Calculated properties

Formula	Case	Theory	Remark	Result
gas-phase reaction Cr(CO)5(PH3) → Cr(CO)5 + PH3	-	a collision-limit estimate on CCSD(T)//PBE0-D3(BJ)	not checked against measurements; the program warned about an electronic state	log10 of an upper bound on the high-pressure rate constant in s⁻¹ (200 °C) 1.1; log10 of an upper bound on the high-pressure rate constant in s⁻¹ (300 °C) 4.1; log10 of an upper bound on the high-pressure rate constant in s⁻¹ (400 °C) 6.2
amorphous InGaZnO4	In atom (bonded to 5 O and 1 H; to 6 O without the defect; 2.34 Å from the defect) at an O vacancy holding one H (charge +1; as H on metal; the missing O was bonded to 3 In and 1 Zn; nearest metals Zn at 1.8 Å, In at 2.2 Å, In at 2.3 Å, In at 2.5 Å and Zn at 3.0 Å)	LAK on r2SCAN geometries	such values missed their lab check, which had only other elements; a learned potential made the glass	quadrupole coupling C_Q of ¹¹⁵In -221 MHz
B on Ta's site in amorphous Ru50Ta50	mean over sites	PBEsol on r2SCAN geometries	not checked against measurements; a learned potential made the glass; only 2 sites gave a value	substitution energy (against bulk B and bulk Ta) 1.07 eV
bare α-Al2O3(0001)	surface Al atom (bonded to 3 O, and to N of the adsorbate; 0.5 Å above the adsorbate-free surface's top heavy atom) beside intact adsorbed SiH2(NHtBu)2, coverage 0.73 per nm²	r2SCAN ΔSCF on r2SCAN+rVV10 geometries	its lab check passed, but had no case like this; partly dissociated, with a bond stretched by over 18%; its calibration, in a metal, may not carry over; a bond of the surface opens	core-level Al 2p3/2 binding energy (from the vacuum level of the adsorbate-free surface, calibrated to one measured line) 78.40 eV
Ru(0001) (clean surface)	reaction [C6H17N2Si]* + Ta(NMe2)5 → NMe2* + [C6H17N2Si]Ta(NMe2)4* (Ta(NMe2)5 = pentakis(dimethylamido)tantalum) at a full inhibitor layer of bis(dimethylamino)dimethylsilane (bound by SiMe2(NMe2)2 → SiC6H17N2* + ½ H2; 1.9 per nm²), less one molecule per cell,, 1.57 nm² supercell, gas pressure 10 Pa	transition-state theory on rev-vdW-DF2//r2SCAN+rVV10	not checked against measurements; a structure isn't fully relaxed; from a constrained structure, not a true saddle; the final products' energy is unknown; with estimated vibrations	log10 of the net rate per site in s⁻¹, ignoring competing reactions (150 °C) -31.5; log10 of the net rate per site in s⁻¹, ignoring competing reactions (250 °C) -26.8; log10 of the net rate per site in s⁻¹, ignoring competing reactions (350 °C) -23.6
Nb(110) with 7.3×10¹⁴ F/cm² on its terrace	etch step *NbF4 + *F → NbF5(g) (the Nb is an adatom, and takes F from the terrace), in-plane supercell area: 1.23 nm2	transition-state theory on rev-vdW-DF2//r2SCAN+rVV10	not checked against measurements; a higher saddle may lie on the way; the products lie above the transition state	log10 of the rate constant of crossing the barrier in s⁻¹ (25 °C) 0.1; log10 of the rate constant of crossing the barrier in s⁻¹ (250 °C) 5.5; log10 of the rate constant of crossing the barrier in s⁻¹ (600 °C) 8.4
amorphous oxide with a metal composition of In:Ga:Zn = 1:4:1	O atom (bonded to 1 In and 2 Ga; to 1 In and 3 Ga without the defect; 2.55 Å from the defect) at an O vacancy holding two H (charge 0; as two H on metals; the missing O was bonded to 3 Ga; nearest metals Ga at 1.8 Å, Ga at 2.0 Å, Ga at 2.4 Å, Ga at 2.8 Å and Zn at 3.2 Å)	HSE06 on r2SCAN geometries	such values missed their lab check; a learned potential made the glass	quadrupole coupling C_Q of ¹⁷O 3.95 MHz
gas-phase reaction NiCp2 + H2 → NiCpH + CpH	-	r2SCAN-D4//PBE0-D3(BJ)	not checked against measurements; the saddle lies below the separated products; oxidative addition wasn't searched	activation enthalpy at 298 K (one step, from separated reactants) 145.1 kJ/mol